Computed values

According to the study of a defect in DD-RSH-CAM (with r²SCAN+rVV10's lattice and size correction), O vacancy in HgPdO2 (C2/m) has a defect's acceptor level by DD-RSH-CAM, above the valence-band top of 1.83 eV and a distance of the anion vacancy's deepest level from a band edge, by DD-RSH-CAM of 0.53 eV.
According to the study of a defect in DD-RSH-CAM (with r²SCAN+rVV10's lattice and size correction), interstitial H in GeSiS3 (P21/c) has a defect's acceptor level by DD-RSH-CAM, above the valence-band top of 1.76 eV, a defect's deepest level by DD-RSH-CAM, from the nearer band edge of 1.51 eV, an interstitial hydrogen's donor level below the conduction-band bottom, by DD-RSH-CAM of 1.51 eV and a formation energy of interstitial H⁺ at the valence-band top, from H2 gas, by DD-RSH-CAM of -0.15 eV.
At the the study of a defect in DD-RSH-CAM (with r²SCAN+rVV10's lattice and size correction) level, a vacant selenium site (VSe) in orthorhombic ordered Mg0.4Cd0.2Zn0.4Se (Imm2) shows a defect's acceptor level by DD-RSH-CAM, above the valence-band top of 3.15 eV, a defect's deepest level by DD-RSH-CAM, from the nearer band edge of 1.56 eV and an anion vacancy's donor level below the conduction-band bottom, by DD-RSH-CAM of 1.56 eV.
According to the study of a defect in DD-RSH-CAM (in r²SCAN+rVV10's lattice), an interstitial hydrogen atom (H_i) in triclinic N2S4O2 (P-1) has a defect's acceptor level by DD-RSH-CAM, above the valence-band top of 3.60 eV, a defect's deepest level by DD-RSH-CAM, from the nearer band edge of 2.14 eV, an interstitial hydrogen's donor level below the conduction-band bottom, by DD-RSH-CAM of 2.18 eV and a formation energy of interstitial H⁺ at the valence-band top, from H2 gas, by DD-RSH-CAM of -1.16 eV.
At the the study of a defect in DD-RSH-CAM (on r²SCAN's structures) level, a vacant phosphorus site (VP) in tetragonal ordered ZnSn0.5Si0.5P2 (I-4) shows a defect's acceptor level by DD-RSH-CAM, above the valence-band top of 1.31 eV, a distance of the anion vacancy's deepest level from a band edge, by DD-RSH-CAM of 0.87 eV and a defect's donor level by DD-RSH-CAM, below the conduction-band bottom of 1.16 eV.
At the the study of a defect in DD-RSH-CAM (with r²SCAN's lattice and size correction) level, O vacancy in Ba3Si6O9N4 (P3) shows a defect's acceptor level by DD-RSH-CAM, above the valence-band top of 6.70 eV, a defect's deepest level by DD-RSH-CAM, from the nearer band edge of 3.52 eV and an anion vacancy's donor level below the conduction-band bottom, by DD-RSH-CAM of 4.23 eV.
According to the study of a defect in DD-RSH-CAM (with r²SCAN's lattice and size correction), nitrogen replacing oxygen (NO) in monoclinic Ag2Au3Sc5O10 (C2/m) has a defect's acceptor level by DD-RSH-CAM, above the valence-band top of 1.10 eV and a defect's deepest level by DD-RSH-CAM, from the nearer band edge of 1.10 eV.
According to the study of a defect in DD-RSH-CAM (in r²SCAN+rVV10's lattice), an interstitial hydrogen atom (H_i) in realgar (As4S4) (P21/c) has a defect's acceptor level by DD-RSH-CAM, above the valence-band top of 1.98 eV, a defect's deepest level by DD-RSH-CAM, from the nearer band edge of 1.51 eV, an interstitial hydrogen's donor level below the conduction-band bottom, by DD-RSH-CAM of 1.51 eV and a formation energy of interstitial H⁺ at the valence-band top, from H2 gas, by DD-RSH-CAM of -0.17 eV.